DFT results

Within rev-vdW-DF2, Sr$_2$Mg$_4$SnGe$_3$ (P$\bar{4}$m2) is found to have a density of states within about 0.4 eV of the Fermi energy of 0.220 states/eV per atom.